Simulation summary

| formula | space group | case | functional | remark | result |
|---|---|---|---|---|---|
| bare β-Si3N4(0001) | - | F atom (bonded to Si; the lower in binding energy of 2 such) of intact adsorbed SiF4, coverage 0.67 per nm² | r2SCAN ΔSCF on r2SCAN+rVV10 geometries | not checked against measurements; the surface is metastable, as it has a lower form; partly dissociated, with a bond stretched by over 18%; at best metastable, as a reacted form is lower | F 1s core-electron binding energy shift (ΔCEBE) relative to F bound to Si in an isolated SiF4 molecule -1.58 eV; F 1s binding-energy shift excluding final-state relaxation, relative to F bound to Si in gaseous SiF4 -0.07 eV; core-hole screening part of the F 1s CLS relative to F bonded to Si in an isolated SiF4 molecule -1.51 eV |
| monoclinic (P21/c) Hf0.5Zr0.5O2 with Si on 6.25% of the cation sites and Ce on 6.25% of the cation sites | - | stress-free, one quasi-random Hf14Zr14Si2Ce2O64 cell | r2SCAN+rVV10 | the monoclinic phase is strongly distorted | average Z*_Born(Si) 3.92 e; average Z*_Born(Hf) 5.14 e; average Z*_Born(Zr) 5.26 e; average Z*_Born(Ce) 5.48 e; average Z*_Born(O) -2.57 e |
| wurtzite GaN | P63mc | Cd on Ga's site next to S on N's site, charge 0, Cs symmetry, local vibrational mode: the 3rd highest of 3, mainly a stretch of Cd-S, in a phonon gap | RPBE at r2SCAN's lattice | its lab check passed, but had no case like this | harmonic vibrational frequency 371 1/cm |
| cubic columbium carbide | Fm-3m, cubic | dissolved In, rich limits from the elemental reference phases or the onset of spontaneous vacancy formation, neglecting secondary compound phases | optB86b-vdW on r2SCAN geometries | the same calculation in r2SCAN missed its lab check; this route is in doubt | Q (V_Nb mechanism, equilibrium, Nb-rich, from the most stable site) 7.42 eV; Q (V_C mechanism, equilibrium, Nb-rich, from the most stable site) 5.60 eV; Q (V_Nb mechanism, equilibrium, C-rich, from the most stable site) 7.29 eV; Q (V_C mechanism, equilibrium, C-rich, from the most stable site) 5.97 eV |